DFT results

| compound | symmetry | theory | refractive index at 589 nm (across c) | refractive index at 589 nm (along c) |
|---|---|---|---|---|
| rhombohedral Ga4CdSb4S | R3m | r2SCAN+rVV10 shifted to the HSE06 gap | 4.38 | 3.99 |